Simulation summary

1. Li$_2$PdIn [F$\bar{4}$3m], uniaxial strain ε = +2% along [111]: PET-OMat-S (machine-learned potential) E(ε) − E(0) 1.692 meV/atom, uniaxial stress (+ tensile, − compressive) 1.589 GPa
2. Li2TaNbO6 [R-3], -1.2% biaxial strain in the (0001) plane: GGA-PBEsol E(ε) − E(0) 2.709 meV/atom, mean biaxial stress (tension positive) -3.047 GPa
3. Ti$_2$CN [R$\bar{3}$m], uniaxially strained by +1.6% along [0001], zero transverse strain: PET-MAD-S 1.6 (machine-learned potential) E(ε) − E(0) 3.469 meV/atom, uniaxial stress (+ tensile, − compressive) 7.023 GPa
4. Cu2GaAlO4 [P-3m1], +1% uniaxial strain along [11-20], other dimensions held: GGA-PBEsol E(ε) − E(0) 0.729 meV/atom, uniaxial stress (+ tensile, − compressive) 2.607 GPa
5. CoP3 [Im-3], +1.5% biaxial strain in the (111) plane: GGA-PBE E(ε) − E(0) 6.082 meV/atom, mean biaxial stress (tension positive) 4.569 GPa
6. Fe3NiB2 [Cmcm], -2% biaxial strain in the (001) plane: PET-OMat-S (machine-learned potential) E(ε) − E(0) 8.739 meV/atom, mean biaxial stress (tension positive) -7.731 GPa
7. Ba3HfTi2O9 [Cm], -1.5% biaxial strain in the (001) plane: MACE-MPA-0 (machine-learned potential) E(ε) − E(0) 5.426 meV/atom, mean biaxial stress (tension positive) -4.340 GPa
8. LaYTaNbO$_8$ [P2], -0.75% biaxial strain parallel to (001): CHGNet 0.3.0+D3(BJ) (machine-learned potential) E(ε) − E(0) 0.712 meV/atom, mean biaxial stress (tension positive) -1.179 GPa
9. ScInN$_2$ [P4/mmm], uniaxial strain ε = +1.5% along [001]: optB88-vdW E(ε) − E(0) 1.738 meV/atom, uniaxial stress (+ tensile, − compressive) 2.987 GPa
10. Pt$_2$CoNi$_2$Al$_5$ [C2/m], uniaxial strain ε = -0.8% along [010]: PET-OMat-S (machine-learned potential) E(ε) − E(0) 0.314 meV/atom, uniaxial stress (+ tensile, − compressive) -0.985 GPa
11. ZnCdGeSiO$_6$ [R3], uniaxial strain ε = +1% along [0001]: GGA-PBEsol E(ε) − E(0) 0.476 meV/atom, uniaxial stress (+ tensile, − compressive) 1.784 GPa
12. cubic BaZrO$_3$ [Pm$\bar{3}$m], uniaxial strain ε = -1% along [111]: rigid-ion Morse (force field) E(ε) − E(0) 1.001 meV/atom, uniaxial stress (+ tensile, − compressive) -2.165 GPa
13. SnSiO$_4$ [Cmmm], -1.5% biaxial strain parallel to (001): revTPSS E(ε) − E(0) 6.483 meV/atom, mean biaxial stress (tension positive) -6.701 GPa
14. In$_4$P$_2$AsSb [R3m], +1.6% biaxial strain in (0001), no Poisson relaxation: PBE+D3 E(ε) − E(0) 5.587 meV/atom, mean biaxial stress (tension positive) 1.842 GPa
15. NbRuRhCo [Pmmm], +4.5% biaxial strain parallel to (001): PET-OMat-S (machine-learned potential) E(ε) − E(0) 57.49 meV/atom, mean biaxial stress (tension positive) 13.62 GPa
16. Cd$_2$SeTe [P3m1], +2.4% biaxial strain parallel to (0001): GGA-PBE E(ε) − E(0) 7.273 meV/atom, mean biaxial stress (tension positive) 1.557 GPa
17. HfZrO$_4$ [P$\bar{4}$m2], +2.4% biaxial strain parallel to (001): GGA-PBEsol E(ε) − E(0) 21.60 meV/atom, mean biaxial stress (tension positive) 13.13 GPa
18. TaNb$_2$CN$_2$ [Immm], +1.5% biaxial strain parallel to (001): MACE-MPA-0 (machine-learned potential) E(ε) − E(0) 5.447 meV/atom, mean biaxial stress (tension positive) 5.217 GPa
19. RuNbO4 [Cmmm], +2% biaxial strain in the (001) plane: SevenNet-0 (machine-learned potential) E(ε) − E(0) 5.465 meV/atom, mean biaxial stress (tension positive) 3.738 GPa
20. SrCaZrTiO6 [P-42c], +1% uniaxial strain along [001]: PET-OMAD-S (machine-learned potential) E(ε) − E(0) 1.103 meV/atom, uniaxial stress (+ tensile, − compressive) 2.841 GPa
21. WMoSe$_4$ [P$\bar{3}$m1], +3% biaxial strain in (0001), no Poisson relaxation: GFN1-xTB (tight binding) (remark: doubtful: it relaxed to a cell whose proportions differ from the given one's by over 8%) E(ε) − E(0) 18.57 meV/atom, mean biaxial stress (tension positive) 4.849 GPa
22. PbZnSSe [P3m1], -0.75% uniaxial strain along [1-100]: MACE-MPA-0+D3(BJ) (machine-learned potential) E(ε) − E(0) 0.161 meV/atom, uniaxial stress (+ tensile, − compressive) -0.276 GPa
23. Cd2ZnSeTe2 [P3m1], +1.5% biaxial strain in the (0001) plane: Stillinger-Weber (force field) E(ε) − E(0) 4.014 meV/atom, mean biaxial stress (tension positive) 1.410 GPa
24. MnReS$_4$ [P$\bar{1}$], uniaxially strained by -2.25% along [001], zero transverse strain: PBE+D3(BJ) E(ε) − E(0) 6.809 meV/atom, uniaxial stress (+ tensile, − compressive) -5.525 GPa